Computed values

Crystal & System & Functional & Volume per cation site (at the transition state) [Å³] & Theoretical band gap (at the transition state) [eV] \\
\hline
Pca2₁ ZrO2 with 6.25% Mg on cation sites, compensated by vacancies on 3.12% of O sites & σ = 0, one Zr30Mg2O62 SQS supercell, coherent polarization reversal with polar/spacer layer exchange & r²SCAN+rVV10 & 33.87 & 4.1 \\